| Compound | Space group | Functional | Theoretical blueshift of the absorption onset from the bandgap [eV] | Direct absorption edge (α = 10 μm⁻¹) [eV] | Direct absorption coefficient at 589 nm [per μm] | Ideal solar cell efficiency for a 0.5 μm thick absorber with direct absorption only [%] |
|---|---|---|---|---|---|---|
| tetragonal InNS2Th | P4/nmm, no. 129 | r2SCAN shifted to the HSE06 gap | 0.58 | 3.21 | 3.0 | 17.7 |